Computed values

1. PbZn2Se3 in Immm: PBEsol V/N 21.7 A^3/atom
2. GeSi5 in I-4m2, under 2 GPa: Tersoff (force field) (remark: without LO-TO splitting) maximum zone-center phonon frequency (no LO-TO splitting) 540 cm⁻¹
3. tetragonal BaNi2As2 in I4/mmm, at 6 GPa: PBE (V − V0)/V0 -7.856 %
4. ordered Ba0.75Sr0.25Si2 in Cmmm, +1.6% (001) biaxial strain, out-of-plane dimension fixed: PBEsol average distance from each atom to its closest neighbor 2.724 Å, shortest bond length from Sr to its first coordination sphere 3.371 Å, longest Sr bond length in the first coordination shell 3.477 Å
5. ScSn3Si4 in Pm-3m, +0.75% biaxial strain in the (001) plane: PW91 average DOS within approximately ±0.2 eV of the Fermi level 0.617 states/eV per atom
6. Ru2RhCo in Pmm2: vdW-DF-C09 (remark: doubtful: it includes the strain energy of another functional's geometry) E_form 0.07 eV atom⁻¹
7. BaCaHf2O6 in Pm, ε = +2.25% along [010], all other strain components zero: PBEsol ΔE vs. the undeformed cell 5.860 meV atom⁻¹, tension-positive uniaxial stress 5.878 GPa
8. KRbCu2F6 in Fm-3m: PBEsol V/N 13.1 A^3/atom